{"formula": "ordered LiIn0.5Ga0.5Te2", "sg": "I-42m, #121", "xc": "r²SCAN", "remark": "doubtful", "electron effective mass [m_e]": 0.16}
{"formula": "O1 S2 Y2", "sg": "P4/nmm, #129", "xc": "HISS", "electron effective mass [m_e]": 0.38}
{"formula": "O8 V2 W1", "sg": "Cmm2, #35", "case": "(001) biaxial strain, ε∥ = +1%, ε⊥ = 0", "xc": "r²SCAN", "electron effective mass [m_e]": 0.89}
{"formula": "Au1 F6 Ga1 K2", "sg": "C2/m, #12", "xc": "HSE", "electron effective mass [m_e]": 0.87}
{"formula": "PbMn2F6", "sg": "P-31m", "xc": "LMBJ", "electron effective mass [m_e]": 0.84}
{"formula": "ordered Hg0.375Mg0.625S0.875Se0.125", "sg": "P3m1, #156", "case": "+1% equibiaxial strain in (0001)", "xc": "rSCAN", "electron effective mass [m_e]": 0.19}
{"formula": "Zn2LuSbO6", "sg": "C2/m", "xc": "AM05", "electron effective mass [m_e]": 0.24}
{"formula": "Ag2SiSe3", "sg": "Cmc21", "xc": "GGA-PBEsol", "electron effective mass [m_e]": 0.09}
{"formula": "Ag1 Al1 Se4 Si1", "sg": "I-4, #82", "xc": "SCAN", "electron effective mass [m_e]": 0.23}
{"formula": "ilmenite-type ZnSnO3", "case": "uniaxially strained by -3% along [0001], zero transverse strain", "xc": "GGA-PBEsol", "electron effective mass [m_e]": 0.20}
{"formula": "Cd6 S2 Se5 Zn1", "sg": "R3m, #160", "case": "-1.2% equibiaxial strain in (0001)", "xc": "r²SCAN", "electron effective mass [m_e]": 0.11}
{"formula": "Pb5 S7 Sn1 Zn1", "sg": "R3m, #160", "xc": "r²SCAN", "electron effective mass [m_e]": 0.29}
{"formula": "S3 Sb2", "sg": "R-3c, #167", "case": "lattice parameters set to Sb2Se3 values", "xc": "GGA-PBEsol", "electron effective mass [m_e]": 0.25}
{"formula": "BiNbO4", "sg": "Cmc21", "case": "+2% uniaxial strain along [010]", "xc": "LAK", "remark": "doubtful", "electron effective mass [m_e]": 1.09}
{"formula": "alpha-HgS", "case": "at 2 gigapascals", "xc": "HSE06+D3", "remark": "doubtful: two programs disagree under rev-vdW-DF2", "electron effective mass [m_e]": 0.44, "measured": "HgS (sphalerite, F-43m) at ambient pressure: electron mass = 0.045 m_e"}
{"formula": "C16H10ZnN4O2", "sg": "P-1, #2", "case": "at 1 gigapascals", "xc": "LAK", "remark": "doubtful", "electron effective mass [m_e]": 6.72}
{"formula": "Mg1 O3 Sn1", "sg": "R32, #155", "xc": "r²SCAN", "electron effective mass [m_e]": 0.29}
{"formula": "ordered Sr2AsCl0.5Br0.5", "sg": "P-1, #2", "case": "at 6 gigapascals", "xc": "r²SCAN", "electron effective mass [m_e]": 0.30}
{"formula": "Au1 F6 P1", "sg": "Fm-3m, #225", "xc": "r²SCAN", "electron effective mass [m_e]": 0.70}
{"formula": "PbGeSi4N8", "sg": "I-4", "xc": "GFN1-xTB (tight binding)", "electron effective mass [m_e]": 0.85}
{"formula": "Ag1 Li1 O4 S1", "sg": "I-4, #82", "xc": "vdW-DF", "electron effective mass [m_e]": 0.61}
{"formula": "cubic BaTiO3", "sg": "Pm-3m, #221", "case": "at 12 gigapascals", "xc": "GGA-PBEsol", "electron effective mass [m_e]": 0.52, "measured": "BaTiO3 (P4mm): electron mass = 6.5 m_e (n-type)"}
{"formula": "Fe1 O6 Zn1 Zr2", "sg": "R3, #146", "xc": "r²SCAN", "electron effective mass [m_e]": 3.31}
{"formula": "AgGaTe2", "sg": "I-42d", "xc": "MS-PBEl", "electron effective mass [m_e]": 0.05}